Ru4IrRhCo8 (Pm) was studied in r2SCAN (remark: doubtful: it includes the strain energy of another functional's geometry), where its energy of mixing from Ru2IrCo4 and Ru2RhCo4 in the R3m structure equals -1.828 meV/atom.